Computed values

Within transition-state theory on HSE06-D3(BJ)//r²SCAN+rVV10, the reaction O-H* + Si2Cl6 → O-Si(SiCl3)Cl2* + HCl at a full inhibitor layer of (dimethylamino)trimethylsilane (bound by SiMe3(NMe2) + H* → SiC3H9* + C2H7N; 2.8 per nm²) on non-crystalline SiO2 with 4.1 surface OH groups per square nanometer (10 Pa gas pressure, 1.45 nm² cell) (remark: not checked against measurements; one patch of a glass that a learned potential made; the slab has a lower form; with estimated vibrations) is found to have a log10(r_net / s⁻¹) per site at 250 °C, competing reactions neglected of -21.3, a log10(r_net / s⁻¹) per site at 400 °C, competing reactions neglected of -16.9 and a log10(r_net / s⁻¹) per site at 550 °C, competing reactions neglected of -14.1.
Within transition-state theory on optB88-vdW//r²SCAN+rVV10, the reaction [C6H17N2Si]* + RuCpEt(CO)2 → [C6H17N2Si]Ru(C5H5)Et(CO)* + CO (RuCpEt(CO)2 = dicarbonyl(cyclopentadienyl)(ethyl)ruthenium) at a full inhibitor layer of bis(dimethylamino)dimethylsilane (bound by SiMe2(NMe2)2 → SiC6H17N2* + ½ H2; 1.9 per nm²) on bare Ru(0001) (1.57 nm² cell, gas at 10 Pa) (remark: not checked against measurements; an unconfirmed saddle; with estimated vibrations) is found to have a log10(r_net / s⁻¹) per site at 150 °C, competing reactions neglected of -21.3, a log10(r_net / s⁻¹) per site at 250 °C, competing reactions neglected of -17.8 and a log10(r_net / s⁻¹) per site at 350 °C, competing reactions neglected of -15.4.